Calculated properties

Li14MnCuO9 [P3], neutral Li vacancy defect (Vac_Li) (site 3 of 6), 25-atom supercell by HSE03 → total spin magnetic moment of the cell 3 Bohr magnetons, largest single-site spin moment (m_max) 2.586 Bohr magnetons
Sb4Se3Te3 [Immm], (010)-oriented surface, 12.1-Å-thick slab by DFT-HSE06 (remark: doubtful: it includes the strain energy of another functional's geometry) → E_surf 0.03 J/m2
Zr3Nb2CN4 [Cm] by DFT-r2SCAN → cell parameter a 5.560 Å, b-axis lattice constant 3.209 Å, lattice constant c 13.19 Å
B1 yttrium antimonide, (001)-oriented surface, 9.2-Å-thick slab by DFT-PBEsol → E_surf 0.65 J/m2
Al3InO4 [Amm2] by rSCAN → enthalpy of formation -2.38 eV/atom
Cs2MgBrCl3 [Immm] by DFT-PBEsol → bulk modulus 20 GPa
CuAu-type copper indium sulfide, Se-on-In substitution (Se_In), 1-in-8 replacement by vdW-DF2 → total spin magnetic moment of the cell 0.991 Bohr magnetons, largest single-site spin moment (m_max) 0.258 Bohr magnetons
CaSn2S3 [I4/mmm], (110)-oriented surface, 5.7-Å-thick slab by optPBE-vdW (remark: doubtful: it includes the strain energy of another functional's geometry) → E_surf 0.29 J/m2
In3SbTe2 [Immm], (100) surface, 4.3 Å film by DFT-HSE06 (remark: doubtful) → electronic DOS in a window of about ±0.2 eV centered on the Fermi energy 0.411 states/eV per atom
TiCoNiZn [I-4m2] by DFT-HSE06 → theoretical band gap 0.00 eV
GeBi4Te7 [P-3m1], Se-on-Te substitution (Se_Te) (site 3 of 4), 14.3% Se substitution by r2SCAN+rVV10 → cell parameter a 4.327 Å, lattice constant c 24.09 Å, avg. dopant–NN distance (3 neighbors) 2.893 Å, atomic volume change ΔΩ/Ω0 -2.725 %
HfTiWGe6 [P2], neutral Ge vacancy defect (Vac_Ge) (next to 5 Ge, 1 Hf, 1 Ti and 3 W), 36-atom cell, μi = μi(pure element) by DFT-HSE06 (remark: doubtful: it includes the strain energy of another functional's geometry) → formation energy 1.57 eV
MnAu5Cu [P4/mmm] by DFT-PBEsol (remark: doubtful) → degree of spin polarisation around EF -22.88 %
Cr2ZnC [P63/mmc], neutral Zn vacancy, 32-atom cell by PBEsol+DMFT → largest long-lived d-shell local moment in the paramagnetic state 0.720 Bohr magnetons, max. instantaneous d moment 2.120 Bohr magnetons
MgVO3 [Cmcm], Ni-on-Mg substitution (Ni_Mg), 1-in-6 replacement by DFT-HSE06 → substitution energy 3.10 eV
AgAsO2 [C2] by MACE-MPA-0 (machine-learned potential) → Hill shear modulus 10.99 GPa, polycrystalline Young's modulus (Hill) 27.40 GPa, ν (Hill average) 0.246, polycrystalline longitudinal sound velocity 2.583 km s⁻¹, transverse wave speed cT in a polycrystalline solid 1.498 km s⁻¹, Debye characteristic temperature from elastic data 188.2 K
Cd3Hg2Se4Te [P1], Zn substituting for Hg (next to 2 Se and 2 Te), 1 in 6 by PBE0 → theoretical widest gap in the density of states around EF 1.417 eV, theoretical occupied-unoccupied gap 1.417 eV
BaSrSbI [R3m], (11-20) surface, 7.3 Å film by DFT-HSE06 → E_surf 0.53 J/m2
Ta12Sn3Au [Fm-3] by optB88-vdW (remark: doubtful: it includes the strain energy of another functional's geometry) → enthalpy of formation 0.06 eV/atom
orthorhombic calcium fluoride, neutral N interstitial (N_i), in the calcium-rich limit, using a cell of 48 atoms by r2SCAN+D3(BJ)-ATM (remark: doubtful: it includes the strain energy of another functional's geometry) → formation energy 6.42 eV
MgV4AlC2 [P-6m2], (11-20)-oriented surface, 7.3-Å-thick slab by DFT-r2SCAN → E_surf 2.73 J/m2
EuHg [Pm-3m], (110) surface, 8.1 Å film by DFT-r2SCAN → E_surf 0.68 J/m2
Pd7Ni [Fm-3m], neutral H interstitial, 32-atom cell, Ni-rich by r2SCAN+rVV10 → formation energy -0.06 eV
Fe4Pt2Pd3 [C2/m] by DFT (LDA) → magnetic moment 1.48 μB/atom
Cu2AgNi3O6 [C2/m] by DFT-PBEsol (remark: doubtful: it relaxed to a cell whose proportions differ from the given one's by over 8%) → magnetic moment 0.23 μB/atom
Be4FeSi [F-43m], Re substituting for Fe, 1 in 8 by DFT-r2SCAN → substitution energy 0.13 eV
Co2GaGe2 [P-3m1], (0001) surface, 4.7 Å film by rMS-RPBEl (remark: doubtful: it includes the strain energy of another functional's geometry) → E_surf 1.05 J/m2
YAlO3 (yttrium orthoaluminate) [Pmc21], (110)-oriented surface, 11.8-Å-thick slab by DFT-PBEsol → ionization energy 6.06 eV
Nb6IrSn [Pm-3], As-on-Sn substitution (As_Sn), 1-in-4 replacement by DFT-PBEsol → substitution energy -0.65 eV
InGaSeTe [P63mc], Zn-on-In substitution (Zn_In), 1-in-8 replacement by rVV10 (remark: doubtful: the moment doesn't fit the electron count, so bands are partly filled on this k-mesh) → total spin magnetic moment of the cell 0.532 Bohr magnetons, largest single-site spin moment (m_max) 0.026 Bohr magnetons
W5Mo3 [R32], (10-10) surface, 6.1 Å film by DFT-HSE06 (remark: doubtful: it includes the strain energy of another functional's geometry) → E_surf 3.79 J/m2
PbSn3SeS3 [Cm] by DFT (LDA) → direction-averaged hole mass mh (harmonic mean) 0.167 m_e